Calculated properties

O-deficient Mg-doped monoclinic ZrO₂ (P21/c), 3.12% of cations replaced by Mg, 1.56% of O sites vacant to balance the dopant and 1.56% more vacant and uncompensated, σ = 0, single SQS configuration, Zr₃₁MgO₆₂
functional: r2SCAN+rVV10
mean Bader charge on Mg atoms: 1.77 e
mean Bader charge on Zr atoms: 2.64 e
mean Bader charge on O atoms: -1.35 e

magnesium-doped Hf₀.₂₅Zr₀.₇₅O₂, monoclinic P21/c polymorph, 6.25% cation-site substitution, 3.12% of O sites vacant as compensation, σ = 0, single SQS configuration, Zr₂₃Hf₇Mg₂O₆₂
functional: r2SCAN+rVV10
mean Bader charge on Mg atoms: 1.77 e
mean Bader charge on Zr atoms: 2.67 e
mean Bader charge on Hf atoms: 2.72 e
mean Bader charge on O atoms: -1.36 e

magnesium-doped Hf₀.₂₅Zr₀.₇₅O₂, monoclinic P21/c polymorph, 3.12% cation-site substitution, 1.56% of O sites vacant as compensation, σ = 0, single SQS configuration, Zr₂₄Hf₇MgO₆₃
functional: r2SCAN+rVV10
mean Bader charge on Mg atoms: 1.77 e
mean Bader charge on Zr atoms: 2.68 e
mean Bader charge on Hf atoms: 2.72 e
mean Bader charge on O atoms: -1.35 e

vacancy-compensated La-doped zinc-blende Zn₀.₆₇Mg₀.₃₃O (La on 8.33% and vacancies on 4.17% of cation sites), σ = 0, single SQS configuration, Zn₂₆Mg₁₆La₄O₄₈
functional: r2SCAN+rVV10
mean Bader charge on Mg atoms: 1.73 e
mean Bader charge on Zn atoms: 1.26 e
mean Bader charge on La atoms: 2.08 e
mean Bader charge on O atoms: -1.43 e